In the lab, unstrained SiC (zincblende, F-43m) shows a density of 3.17 g/cm³ (300 K).
Q: What does DFT-PBE give for β-SiC (+1% biaxial strain in the (001) plane)?
A: The ρ is 3.129 g/cm3, the mean nearest-neighbour (NN) spacing is 1.905 Å, the shortest C nearest-neighbour distance is 1.905 Å, the longest C bond length in the first coordination shell is 1.905 Å and the lattice strain Δd/d0 of the (001) planes is -0.669 %.

Q: What does DFT-PBE give for the calcium iron telluride CaFe₂Te₄ (space group Imma)?
A: The ρ is 5.549 g/cm3, the mean nearest-neighbour (NN) spacing is 2.730 Å, the unit-cell parameter a is 8.032 Å, the cell parameter along the b axis is 8.033 Å, the length of lattice vector c is 12.28 Å and the Te-site bond length averaged over the 4 nearest neighbours is 2.764 Å.

When ScF3 (Pnma) is measured, the density is 4 g/cm³ (ScF3(II), orthorhombic, X-ray density, metastable phase made at 100 kbar).
Q: What does DFT-PBE give for the scandium fluoride ScF₃ (space group Pnma)?
A: The ρ is 3.711 g/cm3, the mean nearest-neighbour (NN) spacing is 2.054 Å, the unit-cell parameter a is 5.492 Å, the cell parameter along the b axis is 6.916 Å, the length of lattice vector c is 4.804 Å and the Sc-site bond length averaged over the 8 nearest neighbours is 2.190 Å.

As measured, GaN (P63mc) has a density of 6.15 g/cm³ (298 K).
Q: What does rev-vdW-DF2 give for the gallium nitride GaN (space group P6₃/mmc)?
A: The ρ is 4.395 g/cm3, the mean nearest-neighbour (NN) spacing is 1.849 Å, the unit-cell parameter a is 3.203 Å and the Ga-site bond length averaged over the 3 nearest neighbours is 1.849 Å.

Task: estimate the DFT-PBEsol result for Sr3BaHF7 (space group Amm2).
Answer: ρ 4.393 g/cm3, mean nearest-neighbour (NN) spacing 2.509 Å, unit-cell parameter a 4.142 Å, cell parameter along the b axis 8.292 Å, length of lattice vector c 11.76 Å and Ba-site bond length averaged over the 8 nearest neighbours 2.614 Å

Task: estimate the DFT-PBEsol result for the tin lead sulfide SnPb₃S₄ (space group Pm3̄m).
Answer: ρ 7.160 g/cm3, mean nearest-neighbour (NN) spacing 2.931 Å, unit-cell parameter a 5.862 Å and S-site bond length averaged over the 6 nearest neighbours 2.931 Å

Q: What does DFT-PBEsol give for SnAu3 (space group I4/mmm)?
A: The ρ is 15.95 g/cm3, the mean nearest-neighbour (NN) spacing is 2.954 Å, the unit-cell parameter a is 4.234 Å, the length of lattice vector c is 8.242 Å and the Au-site bond length averaged over the 12 nearest neighbours is 2.967 Å.

Task: estimate the DFT-PBEsol result for SrPbZrTiO₆ (space group P4mm).
Answer: ρ 6.675 g/cm3, mean nearest-neighbour (NN) spacing 2.082 Å, unit-cell parameter a 3.988 Å, length of lattice vector c 8.290 Å and Sr-site bond length averaged over the 12 nearest neighbours 2.808 Å

Q: What does DFT-PBE give for the tantalum arsenide TaAs (space group P6₃/mmc)?
A: The ρ is 12.11 g/cm3, the mean nearest-neighbour (NN) spacing is 2.636 Å, the unit-cell parameter a is 3.383 Å, the length of lattice vector c is 7.080 Å and the min. NN distance for Ta is 2.636 Å.

Task: estimate the DFT-PBEsol result for the hafnium tin selenide HfSnSe₄ (space group P4̄m2).
Answer: ρ 6.980 g/cm3, mean nearest-neighbour (NN) spacing 2.647 Å, unit-cell parameter a 4.553 Å, length of lattice vector c 7.037 Å and Se-site bond length averaged over the 2 nearest neighbours 2.647 Å

Task: estimate the DFT-r2SCAN result for the iridium hafnium tantalum oxide IrHf₂TaO₈ (space group Cmm2).
Answer: ρ 9.944 g/cm3, mean nearest-neighbour (NN) spacing 2.015 Å, unit-cell parameter a 6.746 Å, cell parameter along the b axis 6.764 Å, length of lattice vector c 6.281 Å and Ta-site bond length averaged over the 6 nearest neighbours 1.994 Å

Task: estimate the DFT-PBEsol result for CrRh2O4 (space group Fd-3m) (remark: doubtful).
Answer: ρ 7.147 g/cm3, mean nearest-neighbour (NN) spacing 1.880 Å, unit-cell parameter a 8.426 Å and Cr-site bond length averaged over the 4 nearest neighbours 1.779 Å